Calculations on ordered Mo0.5W0.5O2Cl2 in Pm, #6 with DFT-PBEsol (remark: doubtful: it includes the strain energy of another functional's geometry) yield a formation energy referenced to the Pmc21 phases of WO2Cl2 and MoO2Cl2 of 2.493 meV/atom.